DFT results

Calculations on ordered Hf0.5Ti0.5Si0.5Ge0.5O4 in I-4m2 with MS2 (remark: doubtful: it includes the strain energy of another functional's geometry) yield an E_mix (ref. HfTiSi2O8 and HfTiGe2O8, both I-4m2) of -2.400 meV per atom.